La4CoInBi in Cmcm | r2SCAN meta-GGA | absorption of a small sphere in water (400 to 700 nm): 17 μm²/μm³ | absorption of a small sphere in water (700 to 1350 nm): 7.0 μm²/μm³
DyPdAs in Pnma | r2SCAN meta-GGA | absorption of a small sphere in water (400 to 700 nm): 11 μm²/μm³ | absorption of a small sphere in water (700 to 1350 nm): 2.8 μm²/μm³
Ca2Cu2Al in Immm | r2SCAN meta-GGA | absorption of a small sphere in water (400 to 700 nm): 35 μm²/μm³ | absorption of a small sphere in water (700 to 1350 nm): 4.5 μm²/μm³
Sc5Ni4Ir in P4/mmm | r2SCAN meta-GGA | absorption of a small sphere in water (400 to 700 nm): 21 μm²/μm³ | absorption of a small sphere in water (700 to 1350 nm): 7.5 μm²/μm³
TiNiRhCu in Pmmm | r2SCAN meta-GGA | absorption of a small sphere in water (400 to 700 nm): 7.5 μm²/μm³ | absorption of a small sphere in water (700 to 1350 nm): 1.7 μm²/μm³
ordered W0.5Mo0.5Be2 in P-3m1 | r2SCAN meta-GGA | absorption of a small sphere in water (400 to 700 nm): 11 μm²/μm³ | absorption of a small sphere in water (700 to 1350 nm): 3.6 μm²/μm³
Y2NiIr3P4 in P-4m2 | r2SCAN meta-GGA | absorption of a small sphere in water (400 to 700 nm): 16 μm²/μm³ | absorption of a small sphere in water (700 to 1350 nm): 8.1 μm²/μm³
PdCu2Zn in I-4m2 | r2SCAN meta-GGA | absorption of a small sphere in water (400 to 700 nm): 24 μm²/μm³ | absorption of a small sphere in water (700 to 1350 nm): 3.7 μm²/μm³